{"formula": "Ge1 Os1 Zr1", "sg": "P-62m", "case": "r2SCAN lattice parameters and atomic positions", "xc": "r2SCAN + spin-orbit coupling + Boltzmann transport with a constant mean free path", "remark": "the same calculation in r2SCAN missed its lab check; a component's sign depends on the scattering that is assumed; so anisotropic that a polycrystal's value can lie far from the mean", "295 K ordinary Hall coeff. (low field, B along a, − for electrons, + for holes) [×10⁻¹⁰ m³/C]": -1.29, "low-field ordinary Hall coeff. (295 K, B ∥ c, n-type negative) [×10⁻¹⁰ m³/C]": -9.52, "directional mean of the ordinary Hall coefficient for ωcτ ≪ 1 at 295 K (RH < 0 for electrons) [×10⁻¹⁰ m³/C]": -4.04}
{"formula": "Mg1 Pd1 Y1", "sg": "P-62m", "case": "r2SCAN lattice parameters and atomic positions", "xc": "PBEsol + Boltzmann transport with a constant relaxation time", "remark": "the same calculation in r2SCAN missed its lab check on Hall coefficients for a constant mean free path; the mean Hall coefficient's sign depends on the scattering that is assumed; so anisotropic that a polycrystal's value can lie far from the mean", "295 K ordinary Hall coeff. (low field, B along a, − for electrons, + for holes) [×10⁻¹⁰ m³/C]": -1.34, "low-field ordinary Hall coeff. (295 K, B ∥ c, n-type negative) [×10⁻¹⁰ m³/C]": -5.00, "directional mean of the ordinary Hall coefficient for ωcτ ≪ 1 at 295 K (RH < 0 for electrons) [×10⁻¹⁰ m³/C]": -2.56}
{"formula": "Ba1 In9 Ir2", "sg": "P6/mmm", "case": "r2SCAN lattice parameters and atomic positions", "xc": "LAK + Boltzmann transport with a constant mean free path", "remark": "the same calculation in r2SCAN missed its lab check", "295 K ordinary Hall coeff. (low field, B along a, − for electrons, + for holes) [×10⁻¹⁰ m³/C]": 15.5, "low-field ordinary Hall coeff. (295 K, B ∥ c, n-type negative) [×10⁻¹⁰ m³/C]": 6.43, "directional mean of the ordinary Hall coefficient for ωcτ ≪ 1 at 295 K (RH < 0 for electrons) [×10⁻¹⁰ m³/C]": 12.5}
{"formula": "Lu6MoSb2", "sg": "P-62m", "case": "r2SCAN structure", "xc": "HSE06 + Boltzmann transport with a constant mean free path", "remark": "the same calculation in r2SCAN missed its lab check; without dispersion, so weakly bound layers or chains may lie too far apart; a component's sign depends on the scattering that is assumed; so anisotropic that a polycrystal's value can lie far from the mean", "295 K ordinary Hall coeff. (low field, B along a, − for electrons, + for holes) [×10⁻¹⁰ m³/C]": -94.3, "low-field ordinary Hall coeff. (295 K, B ∥ c, n-type negative) [×10⁻¹⁰ m³/C]": 45.9, "directional mean of the ordinary Hall coefficient for ωcτ ≪ 1 at 295 K (RH < 0 for electrons) [×10⁻¹⁰ m³/C]": -47.6}
{"formula": "B2 MgAu", "case": "r2SCAN lattice parameters and atomic positions", "xc": "LAK + Boltzmann transport with a constant relaxation time", "remark": "the same calculation in r2SCAN missed its lab check on Hall coefficients for a constant mean free path", "ordinary RH at 295 K (low-field limit, negative if electron-like) [×10⁻¹⁰ m³/C]": -0.616}
{"formula": "P2 W1", "sg": "Cmc21", "case": "r²SCAN geometry, a < c < b setting", "xc": "PBEsol + Boltzmann transport with a constant mean free path", "remark": "the same calculation in r2SCAN missed its lab check; a component's sign depends on the scattering that is assumed; so anisotropic that a polycrystal's value can lie far from the mean", "295 K ordinary Hall coeff. (low field, B along a, − for electrons, + for holes) [×10⁻¹⁰ m³/C]": -5.81, "ordinary RH (B ∥ b, B → 0, 295 K) [×10⁻¹⁰ m³/C]": 3.64, "low-field ordinary Hall coeff. (295 K, B ∥ c, n-type negative) [×10⁻¹⁰ m³/C]": -17.6, "directional mean of the ordinary Hall coefficient for ωcτ ≪ 1 at 295 K (RH < 0 for electrons) [×10⁻¹⁰ m³/C]": -6.59}
{"formula": "Pd5CdSe", "sg": "P4/mmm", "case": "r2SCAN structure", "xc": "HSE06 + Boltzmann transport with a constant mean free path", "remark": "the same calculation in r2SCAN missed its lab check; a component's sign depends on the scattering that is assumed", "295 K ordinary Hall coeff. (low field, B along a, − for electrons, + for holes) [×10⁻¹⁰ m³/C]": 5.51, "low-field ordinary Hall coeff. (295 K, B ∥ c, n-type negative) [×10⁻¹⁰ m³/C]": -3.16, "directional mean of the ordinary Hall coefficient for ωcτ ≪ 1 at 295 K (RH < 0 for electrons) [×10⁻¹⁰ m³/C]": 2.62}
{"formula": "Pd16S7", "sg": "I-43m", "case": "r2SCAN structure", "xc": "LAK + Boltzmann transport with a constant relaxation time", "remark": "the same calculation in r2SCAN missed its lab check on Hall coefficients for a constant mean free path", "ordinary RH at 295 K (low-field limit, negative if electron-like) [×10⁻¹⁰ m³/C]": 11.0}
{"formula": "Zr2PdH2", "sg": "I4/mmm", "case": "r2SCAN structure", "xc": "PBEsol + Boltzmann transport with a constant mean free path", "remark": "the same calculation in r2SCAN missed its lab check", "295 K ordinary Hall coeff. (low field, B along a, − for electrons, + for holes) [×10⁻¹⁰ m³/C]": -1.35, "low-field ordinary Hall coeff. (295 K, B ∥ c, n-type negative) [×10⁻¹⁰ m³/C]": 0.237, "directional mean of the ordinary Hall coefficient for ωcτ ≪ 1 at 295 K (RH < 0 for electrons) [×10⁻¹⁰ m³/C]": -0.819}
{"formula": "rock-salt ZrN", "sg": "Fm-3m", "case": "r2SCAN structure", "xc": "LAK + Boltzmann transport with a constant mean free path", "remark": "the same calculation in r2SCAN missed its lab check", "ordinary RH at 295 K (low-field limit, negative if electron-like) [×10⁻¹⁰ m³/C]": -1.24}
{"formula": "Ru2 Si2 Y1", "sg": "I4/mmm", "case": "r2SCAN lattice parameters and atomic positions", "xc": "LAK + Boltzmann transport with a constant mean free path", "remark": "the same calculation in r2SCAN missed its lab check", "295 K ordinary Hall coeff. (low field, B along a, − for electrons, + for holes) [×10⁻¹⁰ m³/C]": 1.89, "low-field ordinary Hall coeff. (295 K, B ∥ c, n-type negative) [×10⁻¹⁰ m³/C]": 1.24, "directional mean of the ordinary Hall coefficient for ωcτ ≪ 1 at 295 K (RH < 0 for electrons) [×10⁻¹⁰ m³/C]": 1.67}
{"formula": "SrHg2", "sg": "Imma", "case": "r2SCAN structure, axes a < b < c", "xc": "r2SCAN + Boltzmann transport with a constant relaxation time", "remark": "this method missed its lab check on Hall coefficients for a constant mean free path; a component's sign depends on the scattering that is assumed", "295 K ordinary Hall coeff. (low field, B along a, − for electrons, + for holes) [×10⁻¹⁰ m³/C]": 2.83, "ordinary RH (B ∥ b, B → 0, 295 K) [×10⁻¹⁰ m³/C]": 17.6, "low-field ordinary Hall coeff. (295 K, B ∥ c, n-type negative) [×10⁻¹⁰ m³/C]": 1.66, "directional mean of the ordinary Hall coefficient for ωcτ ≪ 1 at 295 K (RH < 0 for electrons) [×10⁻¹⁰ m³/C]": 7.37}
{"formula": "Pb2 Pd3 Te2", "sg": "Pmmn", "case": "r²SCAN geometry, a < c < b setting", "xc": "r2SCAN + Boltzmann transport with a constant mean free path", "remark": "this method missed its lab check; the bands' parts of the mean Hall coefficient nearly cancel, so unequal scattering could change even its sign", "295 K ordinary Hall coeff. (low field, B along a, − for electrons, + for holes) [×10⁻¹⁰ m³/C]": 2.37, "ordinary RH (B ∥ b, B → 0, 295 K) [×10⁻¹⁰ m³/C]": -6.28, "low-field ordinary Hall coeff. (295 K, B ∥ c, n-type negative) [×10⁻¹⁰ m³/C]": -6.56, "directional mean of the ordinary Hall coefficient for ωcτ ≪ 1 at 295 K (RH < 0 for electrons) [×10⁻¹⁰ m³/C]": -3.49}
{"formula": "Zr5AlSb3", "sg": "P63/mcm", "case": "r2SCAN structure", "xc": "r2SCAN + spin-orbit coupling + Boltzmann transport with a constant relaxation time", "remark": "the same calculation in r2SCAN missed its lab check on Hall coefficients for a constant mean free path", "295 K ordinary Hall coeff. (low field, B along a, − for electrons, + for holes) [×10⁻¹⁰ m³/C]": -1.80, "low-field ordinary Hall coeff. (295 K, B ∥ c, n-type negative) [×10⁻¹⁰ m³/C]": -11.6, "directional mean of the ordinary Hall coefficient for ωcτ ≪ 1 at 295 K (RH < 0 for electrons) [×10⁻¹⁰ m³/C]": -5.08}
{"formula": "Cu2Mo3Se4", "sg": "P-1", "case": "r2SCAN structure, axes a < b < c", "xc": "r2SCAN + Boltzmann transport with a constant mean free path", "remark": "this method missed its lab check; the mean Hall coefficient's sign depends on the scattering that is assumed; the bands' parts of the mean Hall coefficient nearly cancel, so unequal scattering could change even its sign; so anisotropic that a polycrystal's value can lie far from the mean", "directional mean of the ordinary Hall coefficient for ωcτ ≪ 1 at 295 K (RH < 0 for electrons) [×10⁻¹⁰ m³/C]": 10.8}
{"formula": "Hg1 Pd1", "sg": "P213", "case": "r2SCAN lattice parameters and atomic positions", "xc": "HSE06 + Boltzmann transport with a constant relaxation time", "remark": "the same calculation in r2SCAN missed its lab check on Hall coefficients for a constant mean free path", "ordinary RH at 295 K (low-field limit, negative if electron-like) [×10⁻¹⁰ m³/C]": -0.215}
{"formula": "Ag1 Pt5 Si1", "sg": "P4/mmm", "case": "r2SCAN lattice parameters and atomic positions", "xc": "r2SCAN + Boltzmann transport with a constant mean free path", "remark": "this method missed its lab check; the mean Hall coefficient's sign depends on the scattering that is assumed; may not be converged; the bands' parts of the mean Hall coefficient nearly cancel, so unequal scattering could change even its sign", "295 K ordinary Hall coeff. (low field, B along a, − for electrons, + for holes) [×10⁻¹⁰ m³/C]": 0.622, "low-field ordinary Hall coeff. (295 K, B ∥ c, n-type negative) [×10⁻¹⁰ m³/C]": 0.356, "directional mean of the ordinary Hall coefficient for ωcτ ≪ 1 at 295 K (RH < 0 for electrons) [×10⁻¹⁰ m³/C]": 0.534}
{"formula": "LaTe2", "sg": "Pma2", "case": "r2SCAN structure, axes b < a < c", "xc": "LAK + Boltzmann transport with a constant mean free path", "remark": "the same calculation in r2SCAN missed its lab check; without dispersion, so weakly bound layers or chains may lie too far apart; its Fermi surface is small, so slight doping could change this greatly; so anisotropic that a polycrystal's value can lie far from the mean", "295 K ordinary Hall coeff. (low field, B along a, − for electrons, + for holes) [×10⁻¹⁰ m³/C]": -1390, "ordinary RH (B ∥ b, B → 0, 295 K) [×10⁻¹⁰ m³/C]": -764, "low-field ordinary Hall coeff. (295 K, B ∥ c, n-type negative) [×10⁻¹⁰ m³/C]": 563, "directional mean of the ordinary Hall coefficient for ωcτ ≪ 1 at 295 K (RH < 0 for electrons) [×10⁻¹⁰ m³/C]": -529}
{"formula": "CrB-type ZrAl", "case": "b > c > a", "xc": "r2SCAN + Boltzmann transport with electron-phonon scattering", "remark": "this method missed its lab check on Hall coefficients for a constant mean free path; so anisotropic that a polycrystal's value can lie far from the mean", "295 K ordinary Hall coeff. (low field, B along a, − for electrons, + for holes) [×10⁻¹⁰ m³/C]": 13.2, "ordinary RH (B ∥ b, B → 0, 295 K) [×10⁻¹⁰ m³/C]": 1.10, "low-field ordinary Hall coeff. (295 K, B ∥ c, n-type negative) [×10⁻¹⁰ m³/C]": 1.75, "directional mean of the ordinary Hall coefficient for ωcτ ≪ 1 at 295 K (RH < 0 for electrons) [×10⁻¹⁰ m³/C]": 5.33, "phonon-limited Hall mobility at 295 K from direction-averaged transport coefficients [cm²/(V s)]": 18}
{"formula": "B4 Rh8 Zn5", "sg": "Cmmm", "case": "crystal structure from r2SCAN, cell edges c, a, b in order of increasing length", "xc": "PBEsol + Boltzmann transport with a constant relaxation time", "remark": "the same calculation in r2SCAN missed its lab check on Hall coefficients for a constant mean free path; so anisotropic that a polycrystal's value can lie far from the mean", "295 K ordinary Hall coeff. (low field, B along a, − for electrons, + for holes) [×10⁻¹⁰ m³/C]": 3.88, "ordinary RH (B ∥ b, B → 0, 295 K) [×10⁻¹⁰ m³/C]": 0.821, "low-field ordinary Hall coeff. (295 K, B ∥ c, n-type negative) [×10⁻¹⁰ m³/C]": 0.307, "directional mean of the ordinary Hall coefficient for ωcτ ≪ 1 at 295 K (RH < 0 for electrons) [×10⁻¹⁰ m³/C]": 1.67}
{"formula": "Ba1 P2 Pd2", "sg": "P4/mmm", "case": "r2SCAN lattice parameters and atomic positions", "xc": "HSE06 + Boltzmann transport with a constant relaxation time", "remark": "the same calculation in r2SCAN missed its lab check on Hall coefficients for a constant mean free path; so anisotropic that a polycrystal's value can lie far from the mean", "295 K ordinary Hall coeff. (low field, B along a, − for electrons, + for holes) [×10⁻¹⁰ m³/C]": 3.48, "low-field ordinary Hall coeff. (295 K, B ∥ c, n-type negative) [×10⁻¹⁰ m³/C]": -1.24, "directional mean of the ordinary Hall coefficient for ωcτ ≪ 1 at 295 K (RH < 0 for electrons) [×10⁻¹⁰ m³/C]": 1.91}
{"formula": "Ba2 Bi4 Cd3", "sg": "Cmce", "case": "r²SCAN geometry, a < c < b setting", "xc": "LAK + Boltzmann transport with a constant mean free path", "remark": "the same calculation in r2SCAN missed its lab check; without dispersion, so weakly bound layers or chains may lie too far apart; the mean Hall coefficient's sign depends on the scattering that is assumed; may not be converged; so anisotropic that a polycrystal's value can lie far from the mean", "295 K ordinary Hall coeff. (low field, B along a, − for electrons, + for holes) [×10⁻¹⁰ m³/C]": 32.7, "ordinary RH (B ∥ b, B → 0, 295 K) [×10⁻¹⁰ m³/C]": 7.51, "low-field ordinary Hall coeff. (295 K, B ∥ c, n-type negative) [×10⁻¹⁰ m³/C]": 6.87, "directional mean of the ordinary Hall coefficient for ωcτ ≪ 1 at 295 K (RH < 0 for electrons) [×10⁻¹⁰ m³/C]": 15.7}
{"formula": "Ag1 P1 Pd5", "sg": "P4/mmm", "case": "r2SCAN lattice parameters and atomic positions", "xc": "LAK + Boltzmann transport with a constant relaxation time", "remark": "the same calculation in r2SCAN missed its lab check on Hall coefficients for a constant mean free path", "295 K ordinary Hall coeff. (low field, B along a, − for electrons, + for holes) [×10⁻¹⁰ m³/C]": -2.03, "low-field ordinary Hall coeff. (295 K, B ∥ c, n-type negative) [×10⁻¹⁰ m³/C]": -1.33, "directional mean of the ordinary Hall coefficient for ωcτ ≪ 1 at 295 K (RH < 0 for electrons) [×10⁻¹⁰ m³/C]": -1.79}
{"formula": "Ca2 Ge2 Ni3", "sg": "Pmma", "case": "r²SCAN geometry, b < c < a setting", "xc": "r2SCAN + Boltzmann transport with a constant relaxation time", "remark": "this method missed its lab check on Hall coefficients for a constant mean free path; so anisotropic that a polycrystal's value can lie far from the mean", "295 K ordinary Hall coeff. (low field, B along a, − for electrons, + for holes) [×10⁻¹⁰ m³/C]": -1.17, "ordinary RH (B ∥ b, B → 0, 295 K) [×10⁻¹⁰ m³/C]": 3.05, "low-field ordinary Hall coeff. (295 K, B ∥ c, n-type negative) [×10⁻¹⁰ m³/C]": 3.57, "directional mean of the ordinary Hall coefficient for ωcτ ≪ 1 at 295 K (RH < 0 for electrons) [×10⁻¹⁰ m³/C]": 1.82}
{"formula": "ordered Na0.5Li2.5Sn2", "sg": "R3m", "case": "r2SCAN lattice parameters and atomic positions", "xc": "HSE06 + Boltzmann transport with a constant relaxation time", "remark": "the same calculation in r2SCAN missed its lab check on Hall coefficients for a constant mean free path", "295 K ordinary Hall coeff. (low field, B along a, − for electrons, + for holes) [×10⁻¹⁰ m³/C]": -13.0, "low-field ordinary Hall coeff. (295 K, B ∥ c, n-type negative) [×10⁻¹⁰ m³/C]": -8.34, "directional mean of the ordinary Hall coefficient for ωcτ ≪ 1 at 295 K (RH < 0 for electrons) [×10⁻¹⁰ m³/C]": -11.5}
{"formula": "B1 Cl6 Sc4", "sg": "Pbam", "case": "crystal structure from r2SCAN, cell edges c, a, b in order of increasing length", "xc": "HSE06 + Boltzmann transport with a constant relaxation time", "remark": "the same calculation in r2SCAN missed its lab check on Hall coefficients for a constant mean free path; so anisotropic that a polycrystal's value can lie far from the mean", "295 K ordinary Hall coeff. (low field, B along a, − for electrons, + for holes) [×10⁻¹⁰ m³/C]": -16.4, "ordinary RH (B ∥ b, B → 0, 295 K) [×10⁻¹⁰ m³/C]": -16.6, "low-field ordinary Hall coeff. (295 K, B ∥ c, n-type negative) [×10⁻¹⁰ m³/C]": -306, "directional mean of the ordinary Hall coefficient for ωcτ ≪ 1 at 295 K (RH < 0 for electrons) [×10⁻¹⁰ m³/C]": -113}
{"formula": "HfPtAl", "sg": "P-62m", "case": "r2SCAN structure", "xc": "r2SCAN + Boltzmann transport with a constant mean free path", "remark": "this method missed its lab check; so anisotropic that a polycrystal's value can lie far from the mean", "295 K ordinary Hall coeff. (low field, B along a, − for electrons, + for holes) [×10⁻¹⁰ m³/C]": 5.13, "low-field ordinary Hall coeff. (295 K, B ∥ c, n-type negative) [×10⁻¹⁰ m³/C]": 4.33, "directional mean of the ordinary Hall coefficient for ωcτ ≪ 1 at 295 K (RH < 0 for electrons) [×10⁻¹⁰ m³/C]": 4.86}
{"formula": "Bi8 I1 Ni8 S1", "sg": "P4", "case": "r2SCAN lattice parameters and atomic positions", "xc": "r2SCAN + Boltzmann transport with a constant relaxation time", "remark": "this method missed its lab check on Hall coefficients for a constant mean free path; a component's sign depends on the scattering that is assumed; so anisotropic that a polycrystal's value can lie far from the mean", "295 K ordinary Hall coeff. (low field, B along a, − for electrons, + for holes) [×10⁻¹⁰ m³/C]": -1.73, "low-field ordinary Hall coeff. (295 K, B ∥ c, n-type negative) [×10⁻¹⁰ m³/C]": -20.8, "directional mean of the ordinary Hall coefficient for ωcτ ≪ 1 at 295 K (RH < 0 for electrons) [×10⁻¹⁰ m³/C]": -8.08}
{"formula": "F6 Hg3 Nb1", "sg": "P-31m", "case": "r2SCAN lattice parameters and atomic positions", "xc": "PBEsol + Boltzmann transport with a constant relaxation time", "remark": "the same calculation in r2SCAN missed its lab check on Hall coefficients for a constant mean free path; without dispersion, so weakly bound layers or chains may lie too far apart; the mean Hall coefficient's sign depends on the scattering that is assumed; may not be converged; so anisotropic that a polycrystal's value can lie far from the mean; numerically unsure, as it hardly conducts in one direction", "295 K ordinary Hall coeff. (low field, B along a, − for electrons, + for holes) [×10⁻¹⁰ m³/C]": 2.10, "low-field ordinary Hall coeff. (295 K, B ∥ c, n-type negative) [×10⁻¹⁰ m³/C]": -2.13, "directional mean of the ordinary Hall coefficient for ωcτ ≪ 1 at 295 K (RH < 0 for electrons) [×10⁻¹⁰ m³/C]": 0.688}
{"formula": "ordered Mg0.5Zn0.5Ag", "sg": "Fm-3m", "case": "r2SCAN lattice parameters and atomic positions", "xc": "LAK + Boltzmann transport with a constant mean free path", "remark": "the same calculation in r2SCAN missed its lab check", "ordinary RH at 295 K (low-field limit, negative if electron-like) [×10⁻¹⁰ m³/C]": 0.575}
{"formula": "Ga5 Mg2", "sg": "I4/mmm", "case": "r2SCAN lattice parameters and atomic positions", "xc": "r2SCAN + spin-orbit coupling + Boltzmann transport with a constant relaxation time", "remark": "the same calculation in r2SCAN missed its lab check on Hall coefficients for a constant mean free path; a component's sign depends on the scattering that is assumed", "295 K ordinary Hall coeff. (low field, B along a, − for electrons, + for holes) [×10⁻¹⁰ m³/C]": 5.53, "low-field ordinary Hall coeff. (295 K, B ∥ c, n-type negative) [×10⁻¹⁰ m³/C]": 1.53, "directional mean of the ordinary Hall coefficient for ωcτ ≪ 1 at 295 K (RH < 0 for electrons) [×10⁻¹⁰ m³/C]": 4.20}
{"formula": "A15 Ta3Sb", "case": "r2SCAN lattice parameters and atomic positions", "xc": "LAK + Boltzmann transport with a constant relaxation time", "remark": "the same calculation in r2SCAN missed its lab check on Hall coefficients for a constant mean free path", "ordinary RH at 295 K (low-field limit, negative if electron-like) [×10⁻¹⁰ m³/C]": 2.78}